We ran r2SCANh on tetragonal Mn₂P₂Sr [I4/mmm, #139] and found that its calculated VBM–CBM gap is 1.17 eV.
We ran r2SCAN on a (1 0 1)-oriented monoclinic Bi₄Cs₂Se₇ surface [P2₁/m, #11] and found that its surface energy per unit area is 0.24 J m-2.